{"formula": "(101) surface of α-cristobalite SiO2 with 4.9 Q³ silanols/nm²", "case": "band of the skeletal bend at CH bonded to two C and O (mixed with the skeletal bend at Al bonded to C and three O; rock of CH3 bonded to C; one mode per cell) at the reacting site after the step O-SiMe3* + AlMe2(OiPr) → O-AlMe(OiPr)* + SiMe4 (earlier: SiMe3(NMe2) binds at O-H and loses NMe2 as HNMe2), cell area 1.6 nm²", "xc": "r2SCAN+rVV10", "remark": "the product may have lower forms", "fraction of the band's vibrational character from the assigned motion [%]": 38}
{"formula": "VC", "sg": "Fm-3m, No. 225", "case": "(110) cleavage, vanadium and carbon in the top layer of each fracture surface, split between planes spaced 1.47 Å apart", "xc": "RPBE on rescaled r2SCAN geometries", "remark": "not checked against measurements; the slab has begun to turn into another phase", "relaxed cleavage energy (sum over both faces, 1×1 cell) [J/m2]": 5.45, "ideal work of separation W_sep to create two unrelaxed surfaces [J/m2]": 6.55}
{"formula": "ordered Hf0.5Zr0.5O2", "sg": "Pc, No. 7", "case": "lanthanum–nitrogen defect pair (La_Zr–N_O), polar orthorhombic phase, Hf and Zr in alternate (001) planes, charge +2, at a 3-fold site of O, C1 symmetry, atom: the defect's N, with 2 O, 2 Hf and 1 La as neighbours", "xc": "r²SCAN", "single-atom spring constant k_max along the stiffest direction with all other atoms clamped [eV/Å²]": 33.5, "on-site force constant along the intermediate principal axis (all other atoms fixed) [eV/Å²]": 16.7, "minimum principal value of the onsite force-constant tensor Φii (all other atoms clamped) [eV/Å²]": 15.4}
{"formula": "TaN", "sg": "P-62m", "case": "Hf migration by the vacancy mechanism, on Ta's site, paired with a vacancy of Ta", "xc": "PBEsol on r2SCAN geometries", "remark": "not checked against measurements; may not be converged with the cell's size", "impurity–vacancy binding energy (positive if attractive) [eV]": -0.17}
{"formula": "ethanol adsorbed on clean Ru(10-10)", "case": "adsorbed without dissociation, 1.09/nm²", "xc": "vdW-DF2", "remark": "the same calculation in r2SCAN+rVV10 missed its lab check", "adsorption energy, negative when adsorption is favourable [eV]": -0.77}
{"formula": "W replacing Ti at the Ru(0001)/C54 TiSi2(001) coincidence interface", "case": "substituting on the most open Ti site, one solute atom per 0.79 nm², matched at 1:3 surface cells, rotated by 29.9°, Ru strained by 2% and 1.4%, with a the shortest axis and c the longest", "xc": "r²SCAN", "remark": "not checked against measurements; an idealized interface, with no sites tried inside the Ru", "segregation energy from substitutional solution in the TiSi2 bulk (negative when the solute is bound) [eV]": 0.10}
{"formula": "CH3 adsorbed on Ir(100)", "xc": "r2SCAN+rVV10//rev-vdW-DF2", "remark": "the same calculation in rev-vdW-DF2 missed its lab check on binding energies", "harmonic free energy of adsorption at 10 Pa and 200 °C [eV]": -1.14, "harmonic free energy of adsorption at 10 Pa and 300 °C [eV]": -0.89, "harmonic free energy of adsorption at 10 Pa and 400 °C [eV]": -0.65}
{"formula": "an extra Ni atom in amorphous SiOₓ with x = 1.5", "case": "charge 0, mean over cells' lowest sites", "xc": "r²SCAN", "remark": "this method missed its lab check; the glass is a bond-switching model", "NN distance around Ni [Å]": 2.11}
{"formula": "Cu", "sg": "Fm-3m, No. 225", "case": "S randomly substituted for Cu, c = 12.0/100 per lattice site", "xc": "GGA-PBEsol", "rms displacement u_rms of atoms from their lattice sites [Å]": 0.17, "largest principal lattice strain in any cell vs. the perfect crystal at the same volume (±2 points) [%]": 0.9}
{"formula": "dissociative electron ionisation of an isolated WCl5(NiPr2) molecule into WCl4(NiPr2)⁺, atomic chlorine and 2 outgoing electrons", "xc": "ωB97M-V//ωB97X-D3(BJ)", "remark": "not checked against measurements", "thermochemical threshold at 0 K [eV]": 9.34}
{"formula": "amorphous Ga-Zn oxide (Ga:Zn = 1:2)", "case": "O atom (neighbours Zn at 1.84 Å (which has 3 O), Zn at 1.98 Å (4 O), Zn at 2.00 Å (4 O), Zn at 2.02 Å (4 O); 3.3 Å from the defect) at an O vacancy (charge +2; the missing O was bonded to 4 Zn; nearest metals Zn at 2.4 Å, Zn at 2.5 Å, Zn at 2.7 Å, Zn at 2.8 Å and Zn at 3.2 Å), 1 eV broadening, energy scale calibrated to ZnO's measured peak", "xc": "r2SCAN with a full core hole", "remark": "not checked against measurements; a learned potential made the glass", "σ_peak (O K-edge absorption, 1st of 3 peaks) [Mb]": 0.86, "cross section at the 2nd of 3 maxima in the O K-edge NEXAFS [Mb]": 1.10, "σ_peak (O K-edge XAS, peak 3 of 3) [Mb]": 0.52}
{"formula": "wurtzite AlN", "sg": "P63mc", "case": "Zn on Al's site next to interstitial H, charge -1, spin 1/2, about Cs symmetry, nucleus: N with 3 Al at 1.84 to 1.88 Å, 1 Zn at 2.04 Å and 1 H at 2.07 Å, 2.07 Å from the atom with the most spin, mean of 2 alike", "xc": "r2SCAN on HSE06 geometries", "remark": "this charge is never the stable one", "Voronoi spin population of the atom [electrons]": 0.084}
{"formula": "m-HfO2", "case": "lutetium–tin defect pair (Lu_Hf–Sn_Hf), charge 0, spin 1/2, about C1 symmetry, nucleus: Hf with 7 O at 2.00 to 2.32 Å, 2.15 Å from the atom with the most spin", "xc": "DD-PBE0 on HSE06 geometries", "Voronoi spin population of the atom [electrons]": -0.015}
{"formula": "P on Si's site with added H near the interface of SiO2 on Si(001) (model 3)", "case": "3.4 Å into the Si from interface 1", "xc": "r²SCAN", "remark": "one site in one model; this method missed its lab check", "Si-H bond distance, charge state 0 [Å]": 1.475, "harmonic Si-H bond-stretching frequency, q = 0 [1/cm]": 2207, "anharmonic ν̃(Si–H) stretch, charge state 0 [1/cm]": 2125, "harmonic Si-D stretching-mode wavenumber in the 0 charge state [1/cm]": 1588, "anharmonically corrected Si-D stretch wavenumber for charge state 0 [1/cm]": 1545}
{"formula": "anatase TiO2 (I41/amd) with F on 3.12% of the O sites (1.8×10²¹ cm⁻³)", "case": "periodic array of neutral dopants, at the undoped r2SCAN lattice, no spin-orbit coupling", "xc": "LAK on r2SCAN geometries", "remark": "not checked against measurements", "penetration of the Fermi level into the conduction band [eV]": 0.426}
{"formula": "zinc-blende GaAs", "case": "magnesium–oxygen defect pair (Mg_Ga–O_As), charge state -2, Cs symmetry", "xc": "r²SCAN", "average O–Ga bond length (2 bonds of the defect O, 64-site supercell, single k-point) [Å]": 1.919, "Mg-O bond distance at the defect in the 64-site cell with one k-point [Å]": 2.003, "net μ_spin [Bohr magnetons]": 0}
{"formula": "ethylenediamine-assisted hydrolysis of the Si–C bond in the low-k organosilicate cluster model Si(OSiH3)(OH)2–CH3 in aqueous solution", "case": "microsolvated by 3 extra waters, 1 mol/L etchant, associative route", "xc": "r2SCAN-D4/SMD//B3LYP-D4", "remark": "this method missed its lab check; the change with temperature is unreliable", "decadic logarithm of the Eyring–Polanyi rate per bond in s⁻¹ at 80 °C with etchant at 1 mol dm⁻³": -9.0}
{"formula": "hydroxylated bixbyite Y2O3(111), with 3.1 bridging OH per nm²", "case": "O atom (in C2F3O2; bonded to C, and to 2 Y of the surface) of the adsorbed product of the step OH* + CF3COOH → O2CCF3* + H2O, coverage 0.52 per nm²", "xc": "r2SCAN ΔSCF on r2SCAN+rVV10 geometries", "remark": "its lab check passed, but had no case like this; the product may have lower forms", "O 1s binding energy (referenced to the vacuum level of the adsorbate-free surface, calibrated to one measured line) [eV]": 536.63, "ΔEB(O 1s) relative to the substrate line [eV]": 3.74, "initial-state O 1s chemical shift referenced to the substrate signal [eV]": 2.58, "final-state relaxation term in BE(O 1s) − BE(substrate O 1s) [eV]": 1.16}
{"formula": "a-Si3N4 with coverages of 4.3 nm⁻² for F and 4.3 nm⁻² for NH", "case": "etch step (*N)SiF3 + CF4(g) → *N(CF3) + SiF4(g) (CF4 breaking the last Si-N back bond; once the site has reacted with 2 HF), scission of the 1.67 Å bond at the Si with starting bonds Si-F 1.57, 1.58, 1.58 Å and Si-N 1.67 Å, in-plane cell area 1.16 nm²", "xc": "r2SCAN+rVV10", "remark": "a structure isn't fully relaxed; one patch of a glass that a learned potential made; one site of one small amorphous model; the surface is metastable, as it has a lower form", "Si-F distance at the transition state (a bond that the reaction forms) [Å]": 1.70, "N-C distance at the transition state (a bond that the reaction forms) [Å]": 2.79, "fluorine–carbon separation in the transition state for the bond that breaks [Å]": 2.30, "silicon–nitrogen separation in the transition state for the bond that breaks [Å]": 1.79}
{"formula": "non-crystalline In–Ga–Zn oxide with [In]:[Ga]:[Zn] = 2:1:3", "case": "O atom (of a hydroxyl; neighbours Zn at 2.05 Å (which has 5 O), Zn at 2.09 Å (5 O), In at 2.27 Å (6 O); H at 1.014 Å; 1.01 Å from the defect) at interstitial H (charge -1; as a hydroxyl; nearest metals Zn at 2.2 Å, In at 2.4 Å, In at 2.6 Å, Zn at 2.7 Å and Zn at 2.8 Å)", "xc": "r²SCAN", "remark": "such values missed their lab check; a learned potential made the glass; it may ionize in a larger cell; metals trap two of the electrons, and in HSE06 such forms are almost never as stable as charge +1", "¹⁷O quadrupole coupling C_Q (eQV_zz/h) [MHz]": -3.92, "η (EFG)": 0.24}
{"formula": "Ta–O bond-breaking reaction of the Ta2O5 model cluster TaO(OH)2-OTaO(OH)2 with AcOH in water", "case": "1 M etchant, 3 more waters treated explicitly, bond from the metal to the incoming group forms first", "xc": "ωB97M-V/C-PCM//B3LYP-D4", "remark": "this method missed its lab check; includes the metal's uptake of water; the metal may hold too few waters; forms with a further bridge, which can be much lower, were left out", "free energy of the Ta–O bond-breaking transition state TS4 relative to the isolated reactants at 25 °C [kJ mol⁻¹]": -83.9, "relative free energy of the product complex (PC) at 25 °C, with the sum of the isolated reactants set to zero [kJ mol⁻¹]": -109.6}
{"formula": "hydroxylated wurtzite ZnO(0001) with a bridging OH density of 5.6 × 10¹⁴ cm⁻²", "case": "Si atom (bonded to 3 H and N) of intact adsorbed trisilylamine, at a coverage of 0.92/nm²", "xc": "HSE06 ΔSCF on r2SCAN+rVV10 geometries", "remark": "its lab check passed, but had no case like this; the slab has an unscreened polarization field; the slab's own field lowers the top's lines by roughly 0.2 eV against the substrate's; at best metastable, as a reacted form is lower; a bond of the surface opens", "Si 2p3/2 binding energy (referenced to the vacuum level of the adsorbate-free surface, calibrated to one measured line) [eV]": 104.27}
{"formula": "intermediate of the gas-phase ligand exchange BBr3 + Al(N(CH3)2)3 → BBr2N(CH3)2 + Al(N(CH3)2)2Br", "case": "total spin 0, having both the existing and the new bonds", "xc": "PBE0-D3(BJ)//ωB97X-D3(BJ)", "remark": "not checked against measurements", "H(298 K) − ΣH(free reactants, 298 K) [kJ mol⁻¹]": -182.4}
{"formula": "reaction AlH2(acac)* → AlH2* + acac* on Al/Cu-terminated η2-CuAl(001) (axes b < c < a)", "case": "acac: acetylacetonate", "xc": "harmonic transition-state theory on RPBE//rev-vdW-DF2", "remark": "no saddle was found on the path", "log10(kf/s⁻¹) at 200 °C": 6.6, "log10(kf/s⁻¹) at 300 °C": 8.4, "log10(kf/s⁻¹) at 400 °C": 9.6, "log10 of the reverse rate coefficient in s⁻¹ per surface site at 300 °C, for unit coverages of the reacting species": 9.9, "log10 of the reactive sticking coefficient at 300 °C": -2.2}